Computed values

HISS predicts that L12 Pt3In(3 1 1) surface (film thickness 7.2 Å) has a DOS within ~0.2 eV of E_F of 0.436 states/eV per atom.

HISS gives tetragonal Fe1 La1 Si3(1 0 0) surface in I4mm (film thickness 4.1 Å) a DOS within ~0.2 eV of E_F of 0.151 states/eV per atom, a DOS spin polarization near E_F of -0.73 % and a maximum site-projected spin moment of 2.879 μB.

GGA-PBEsol predicts that tetragonal Si1 W1 in P4/nmm has a DOS within ~0.2 eV of E_F of 0.235 states/eV per atom and a ⟨v_F⟩ of 4.793 10⁵ m/s.

WC predicts that rhombohedral Hf1 P2 Y1 in R-3m has a DOS within ~0.2 eV of E_F of 0.357 states/eV per atom and a ⟨v_F⟩ of 6.773 10⁵ m/s.